Formula	Space group	System	Method	Remark	Result
Σ3 (110)/(114) asymmetric tilt boundary about [1$\bar{1}$0] in CsCl-type RhAl	-	-	r2SCAN + Landauer transport	this method missed its lab check on pure metals' clean boundaries	RA product 4.26 fΩ m²; electron reflection coefficient R (mean), (110) side incidence 63.2 %; electron reflection coefficient R (mean), (114) side incidence 66.3 %; Landauer–Büttiker conductance per unit area 0.1520 ×10¹⁵ S/m²
B-Ta$_2$O$_5$	-	Pb$_{Ta}$	DD-RSH-CAM	spin-orbit coupling matters here, and is left out; the carriers may be the host's own; a charge may not be stable; this method missed its lab check	trap level E$_t$ − E$_v$ (+/0) 1.11 eV; trap depth E$_c$ − E$_t$ (+/0) 4.54 eV
HfSi	Pnma	(201) surface, outer planes as cut: Hf/Hf/HfSi/Si at depths of 0.0/0.1/0.7/1.4 Å, axes: 6.9 × 3.8 × 5.2 Å	RPBE//rev-vdW-DF2	not checked against measurements	surface energy (at mid-range chemical potentials) 2.33 J/m^2
N_O defect in a-In-Ga-Zn-O with a cation ratio of In:Ga:Zn = 10:1:1	-	O site, original bond lengths 2.03 Å (Zn) and 2.13, 2.16, 2.37 Å (In)	DD-PBE0	a learned potential made the glass; not checked against measurements, and a related check on crystals missed; one site in one model	energy of reaction of ½N$_2$ with the oxygen vacancy of charge 0 to give a filled site of charge -1 (Fermi level at the bottom of the conduction band, negative if energetically favourable) 0.67 eV; energy of reaction of ½N$_2$ with the oxygen vacancy of charge +2 to give a filled site of charge -1 (Fermi level at the bottom of the conduction band, negative if energetically favourable) 0.58 eV
monoclinic (P21/c) Hf0.5Zr0.5O2 with Al on 6.25% of the cation sites and compensating vacancies on 1.56% of the O sites	-	clamped to the polar phase's (111) plane at +1% biaxial strain, in its own lowest orientation, one quasi-random Hf15Zr15Al2O63 cell	r2SCAN+rVV10	the monoclinic phase is strongly distorted	density 7.593 g/cm³; effective polar-mode frequency 230 cm⁻¹
Σ55 (756)[11-2] symmetric tilt grain boundary in bcc Mo	-	-	r2SCAN	-	nearest-neighbor Mo-Mo distance (shortest) 2.39 angstrom
amorphous oxide with a metal composition of In:Ga:Zn = 1:1:2	-	O atom (bonded to 1 In, 1 Ga and 1 Zn; 3.31 Å from the defect) at interstitial H (charge +1; as a hydroxyl; nearest metals Zn at 2.3 Å, In at 2.6 Å, In at 2.8 Å, Ga at 2.8 Å and Zn at 3.3 Å)	r2SCAN	such values missed their lab check; a learned potential made the glass	C_Q (e²qQ/h) of ¹⁷O 3.80 MHz; quadrupole asymmetry parameter η 0.74
strontium- and titanium-codoped wurtzite GaN, with 4.17% and 4.17% of cation sites occupied, respectively	-	zero stress, single Ga$_{44}$Sr$_2$Ti$_2$N$_{48}$ SQS, monodomain state	LDA	not checked against measurements	e33 piezoelectric coefficient 0.87 C/m²; e31 piezoelectric coefficient -0.43 C/m²; e15 piezoelectric coefficient -0.32 C/m²; effective thin-film piezoelectric coefficient e$_{31}$,f -0.69 C/m²
WBr5 surface species on an WSi2(112) slab (tetragonal, Si-terminated)	-	-	r2SCAN+rVV10//rev-vdW-DF2	the same calculation in rev-vdW-DF2 missed its lab check on binding energies	harmonic free energy of adsorption at 10 Pa and 200 °C -2.29 eV; harmonic free energy of adsorption at 10 Pa and 300 °C -2.00 eV; harmonic free energy of adsorption at 10 Pa and 400 °C -1.71 eV
gaseous SiHMe(OEt)⁻	-	singlet, anion of: ethoxohydrido(methyl)silicon	ωB97X-D3(BJ)	-	Hirshfeld charge on Si -0.19 e; Hirshfeld net atomic charge of the lone H substituent at the central Si -0.17 e; methyl ligand Hirshfeld charge q(Me) -0.28 e; Hirshfeld charge of the OEt ligand -0.36 e
indium gallium zinc oxide InGaZnO$_4$	P2/m, No. 10	H$_{i}$-O$_{i}$, Ga and Zn ordered in rows, charge 0, spin 1/2, about C1 symmetry, nucleus: Ga with 4 O at 1.82 to 1.86 Å, 1.82 Å from the atom with the most spin	HSE06	this charge is never the stable one; the isotropic part lacks core polarization	⁶⁹Ga A-tensor eigenvalue of least magnitude -67.1 MHz; ⁶⁹Ga principal hyperfine coupling constant (second largest in magnitude) -75.2 MHz; principal value of A(⁶⁹Ga) with the greatest magnitude -75.7 MHz
In_Ni in NiSi$_2$(111) (Si-terminated, site depth 3.8 Å)	-	-	BEEF-vdW on rescaled rev-vdW-DF2 geometries	the same calculation in rev-vdW-DF2 missed its lab check on pure metals; metastable, as a structure with a displaced host atom lies over 1 eV lower	reaction energy for substituting In for Ni, consuming InH$_3$(g) and releasing 3/2 H$_2$(g) and ferromagnetic Ni(s) 2.86 eV